Simulation summary

formula & case & method & remark & result \\
\hline
Si nitride Si-N bond cleavage by OH⁻ (Si(NH$_{2}$)$_{2}$(OH)-NHSiH$_{3}$ cluster, aqueous phase) & 4 further explicit waters, etchant at 1 mol/L, associative path & PBE0-D3(BJ)/SMD//B3LYP-D4 & this method missed its lab check & Gibbs free energy of the reactant complex relative to the separated reactants at 25 °C -10.5 kJ mol⁻¹; ΔG‡(TS1) vs. separated reactants (Si–O formation, 25 °C) 50.3 kJ mol⁻¹; free-energy difference at 25 °C (first intermediate, an adduct, minus separated reactants) 21.2 kJ mol⁻¹; G$_{rel}$ of the 2nd TS (H transfer, 25 °C, reference: reactants at infinite separation) 31.2 kJ mol⁻¹; ΔG of the second intermediate vs. separated reactants (adduct, 25 °C) 2.8 kJ mol⁻¹; Gibbs free energy change for forming the third intermediate (adduct) from the isolated reactants at 25 °C 41.5 kJ mol⁻¹ \\
aqueous-phase reaction of HF$_{2}$⁻ with SiH$_{2}$(SiH$_{3}$)-SiH$_{3}$ (Si cluster model) that breaks the Si-Si bond & 1 further explicit water, etchant at 1 mol/L, associative path & ωB97M-V/C-PCM//B3LYP-D4 & this method missed its lab check; with so few waters the separated reactants lie too high, so the etchant seems too reactive & Gibbs free energy of the reactant complex relative to the separated reactants at 25 °C 37.9 kJ mol⁻¹; ΔG‡(TS1) vs. separated reactants (Si–F formation, 25 °C) 64.2 kJ mol⁻¹; G(adduct intermediate) − G(separated reactants) at 25 °C 59.8 kJ mol⁻¹; free energy of the second transition state (Si–Si bond breaking, 2 hydrogen transfers) with respect to the isolated reactants at 25 °C 105.7 kJ mol⁻¹; Gibbs energy ΔG of the post-reactive complex relative to the reactants at infinite separation (25 °C) -65.9 kJ mol⁻¹ \\